DFT results

La2Pd4ZnAl3 (No. 21), substitutional yttrium impurity at the lanthanum site, site fraction 1/8 | r2SCAN | cell length a: 6.053 Å | cell parameter along the b axis: 6.422 Å | lattice parameter c: 10.04 Å | mean distance between the dopant and its 18 nearest neighbours: 3.371 Å | ΔV/V (per-atom volumes): -0.859 %